First-principles data

Within RPBE//rev-vdW-DF2, atomic Cl adsorbed on Co/Si-terminated CoSi(100) precovered with 2.6 acac per nm² (1.56 nm² cell, acac: acetylacetonate) (remark: the same calculation in rev-vdW-DF2 missed its lab check on clean surfaces; the clean surface's cell may differ in width) is found to have a change in adsorption energy relative to the clean surface (positive = weaker binding) of 0.35 eV.
Within optB88-vdW//rev-vdW-DF2, NiCp(NO) adsorbed on Si-terminated NiSi2(111) precovered with 7.8 Cl per nm² (in-plane cell area 1.15 nm²) (remark: the same calculation in rev-vdW-DF2 missed its lab check on clean surfaces; an adsorbed state may be short-lived; it binds differently on the clean surface) is found to have a change in adsorption energy relative to the clean surface (positive = weaker binding) of 1.26 eV.
H2O adsorbed on Ru(0001) precovered with 2.9 tmm per nm² (1.02 nm² cell, tmm: trimethylenemethane) was studied in r2SCAN+rVV10//rev-vdW-DF2 (remark: the same calculation in rev-vdW-DF2 missed its lab check on clean surfaces; it binds differently on the clean surface), where its change in adsorption energy relative to the clean surface (positive = weaker binding) equals 0.53 eV.
Within rev-vdW-DF2, (CH3)3CNH2 adsorbed on Ir(111) already carrying 7.8 NH adsorbates per square nanometre (in-plane cell area 1.03 nm²) (remark: this method missed its lab check on clean surfaces; the layer has a lower arrangement that the search missed; it binds differently on the clean surface) is found to have a change in adsorption energy relative to the clean surface (positive = weaker binding) of 0.94 eV.
AlI3 on the Al/Co-terminated (110) surface of CoAl at an initial I coverage of 3.3 atoms nm⁻² (in-plane cell area 0.91 nm²) was studied in optB88-vdW//rev-vdW-DF2 (remark: the same calculation in rev-vdW-DF2 missed its lab check on clean surfaces; an adsorbate has partly split; it may split as it lands; a ligand has nearly left the adsorbed molecule), where its change in adsorption energy relative to the clean surface (positive = weaker binding) equals 0.68 eV.
NiCp(NO) adsorbed on Ni-terminated δ-Ni2Si(100) (axes b < a < c) precovered with 7.6 H per nm² (in-plane cell area 1.05 nm²) was studied in RPBE//rev-vdW-DF2 (remark: the same calculation in rev-vdW-DF2 missed its lab check on clean surfaces; the layer rearranges into a higher form than its reference, and a lower one may exist; an adsorbate's ring lies on the surface, and has nearly left its metal), where its change in adsorption energy relative to the clean surface (positive = weaker binding) equals 0.52 eV.
Within r2SCAN+rVV10//rev-vdW-DF2, H2/Mo3Si(110) (Si-terminated, Si precoverage 14.8 nm⁻²) (in-plane cell area 1.35 nm²) (remark: the same calculation in rev-vdW-DF2 missed its lab check on clean surfaces; the layer has a lower arrangement that the search missed; it binds differently on the clean surface) is found to have a change in adsorption energy relative to the clean surface (positive = weaker binding) of 0.38 eV.
Si3H8 adsorbed on Si-terminated TaSi2(10-12) precovered with 15.7 F per nm² (1.53 nm² cell) was studied in r2SCAN+rVV10//rev-vdW-DF2 (remark: the same calculation in rev-vdW-DF2 missed its lab check on clean surfaces; the surface itself rearranges; the layer rearranges into a lower form than its reference; an adsorbed state may be short-lived; it may split as it lands; the layer has a lower arrangement that the search missed; the search may have missed a lower arrangement of the layer; may include a further rebuilding of the surface; the clean surface was searched harder than the layer; it binds differently on the clean surface), where its change in adsorption energy relative to the clean surface (positive = weaker binding) equals 0.69 eV.
Within r2SCAN+rVV10//rev-vdW-DF2, MoH2(EtCp)2 adsorbed on Mo(110) precovered with 9.1 NH per nm² (in-plane cell area 1.75 nm²) (remark: the same calculation in rev-vdW-DF2 missed its lab check on clean surfaces; the layer rearranges into a higher form than its reference, and a lower one may exist; an adsorbate's ring lies on the surface, and has nearly left its metal; it may split as it lands; the layer has a lower arrangement that the search missed) is found to have a change in adsorption energy relative to the clean surface (positive = weaker binding) of 2.40 eV.
HI adsorbed on Si-terminated PtSi(011) (axes b < a < c) precovered with 6.3 I per nm² (in-plane cell area 1.58 nm²) was studied in RPBE//rev-vdW-DF2 (remark: the same calculation in rev-vdW-DF2 missed its lab check on clean surfaces; the surface itself rearranges; an adsorbed state may be short-lived), where its change in adsorption energy relative to the clean surface (positive = weaker binding) equals -0.07 eV.
RhF6 adsorbed on Si-terminated MnP-type RhSi(011) (axes b < a < c) precovered with 20.2 Rh per nm² (1.58 nm² cell) was studied in rev-vdW-DF2 (remark: this method missed its lab check on clean surfaces; an adsorbed state may be short-lived; it may split as it lands), where its change in adsorption energy relative to the clean surface (positive = weaker binding) equals 0.77 eV.
H2 on the Al/Sc-terminated (111) surface of Al3Sc at an initial I coverage of 6.0 atoms nm⁻² (in-plane cell area 1.16 nm²) was studied in RPBE//rev-vdW-DF2 (remark: the same calculation in rev-vdW-DF2 missed its lab check on clean surfaces; it binds differently on the clean surface), where its change in adsorption energy relative to the clean surface (positive = weaker binding) equals 0.09 eV.
Within RPBE//rev-vdW-DF2, I adatom on Rh(111) with 1.9 MeCp per nm² preadsorbed (in-plane cell area 1.57 nm²) (remark: the same calculation in rev-vdW-DF2 missed its lab check on clean surfaces; the clean surface's cell may differ in width) is found to have a change in adsorption energy relative to the clean surface (positive = weaker binding) of 0.04 eV.
NbBr5 on N(CH3)2-covered, Si-terminated NbSi2(10-12) (N(CH3)2 coverage 3.3 nm⁻²) (in-plane cell area 1.53 nm²) was studied in optB88-vdW//rev-vdW-DF2 (remark: the same calculation in rev-vdW-DF2 missed its lab check on clean surfaces; the layer rearranges into a higher form than its reference, and a lower one may exist; it may split as it lands; an adsorbed state may be short-lived; the search may have missed a lower arrangement of the layer), where its change in adsorption energy relative to the clean surface (positive = weaker binding) equals 1.15 eV.
Within RPBE//rev-vdW-DF2, Ti(N(CH3)2)4 adsorbed on Si-terminated C54-TiSi2(111) precovered with 13.2 H per nm² (in-plane cell area 1.82 nm²) (remark: the same calculation in rev-vdW-DF2 missed its lab check on clean surfaces; the surface itself rearranges; the layer rearranges into a lower form than its reference; the layer has a lower arrangement that the search missed; the search may have missed a lower arrangement of the layer; may include a further rebuilding of the surface; the clean surface was searched harder than the layer) is found to have a change in adsorption energy relative to the clean surface (positive = weaker binding) of -0.10 eV.
Within optB88-vdW//rev-vdW-DF2, AlH(CH3)2 adsorbed on Al-terminated RuAl(100) with 3.1 Cp groups per nm² adsorbed beforehand (in-plane cell area 1.61 nm²) (remark: the same calculation in rev-vdW-DF2 missed its lab check on clean surfaces; an adsorbed state may be short-lived; the clean surface's cell may differ in width; it binds differently on the clean surface) is found to have a change in adsorption energy relative to the clean surface (positive = weaker binding) of 0.82 eV.
Within r2SCAN+rVV10//rev-vdW-DF2, HI adsorbed on Si-terminated IrSi(011) (axes b < a < c) precovered with 8.9 I per nm² (1.57 nm² cell) (remark: the same calculation in rev-vdW-DF2 missed its lab check on clean surfaces; an adsorbed state may be short-lived; it binds differently on the clean surface) is found to have a change in adsorption energy relative to the clean surface (positive = weaker binding) of 0.12 eV.
Within optB88-vdW//rev-vdW-DF2, SiH3N(CH3)2 on the Si-terminated (111) surface of CoSi2 precovered with 9.0 Cl/nm² (in-plane cell area 1.12 nm²) (remark: the same calculation in rev-vdW-DF2 missed its lab check on clean surfaces; the surface itself rearranges; may include a further rebuilding of the surface; it binds differently on the clean surface) is found to have a change in adsorption energy relative to the clean surface (positive = weaker binding) of 0.49 eV.
Within rev-vdW-DF2, Ni(iPr-dad)2 adsorbed on Al/Ni-terminated NiAl(110) precovered with 21.9 Ni per nm² (1.64 nm² cell, iPr-dad: 1,4-diisopropyl-1,4-diazabutadiene) (remark: this method missed its lab check on clean surfaces; it binds differently on the clean surface) is found to have a change in adsorption energy relative to the clean surface (positive = weaker binding) of -1.67 eV.